First-principles data

At the DFT-r2SCAN level, Ta2RuPd in P4/mmm shows a field gradient Vzz (Ta) of 3.89 ×10²¹ V/m², a field gradient's asymmetry (Ta) of 0.00, a quadrupole coupling size (Ta) of 298 MHz, a highest NQR line (Ta) of 63.8 MHz, a field gradient Vzz (Ru) of 5.14 ×10²¹ V/m² and a field gradient's asymmetry (Ru) of 0.00. According to r2SCAN+U, Tl2FeP2O6 in C2/m has a field gradient Vzz (Tl) of 7.36 ×10²¹ V/m², a field gradient's asymmetry (Tl) of 0.31, a field gradient Vzz (Fe) of 16.1 ×10²¹ V/m², a field gradient's asymmetry (Fe) of 0.35, a field gradient Vzz (P) of -1.09 ×10²¹ V/m² and a field gradient's asymmetry (P) of 0.96. At the DFT-r2SCAN level, K2Po(OH)6 in R-3, #148 shows a field gradient Vzz (K) of -0.40 ×10²¹ V/m², a field gradient's asymmetry (K) of 0.00, a quadrupole coupling size (K) of 0.590 MHz, a highest NQR line (K) of 0.295 MHz, a field gradient Vzz (Po) of -12.3 ×10²¹ V/m² and a field gradient's asymmetry (Po) of 0.00. At the DFT-r2SCAN level, VCr3 in Cmcm, #63 shows a field gradient Vzz (V) of 0.21 ×10²¹ V/m², a field gradient's asymmetry (V) of 0.46, a quadrupole coupling size (V) of 0.260 MHz and a highest NQR line (V) of 0.055 MHz.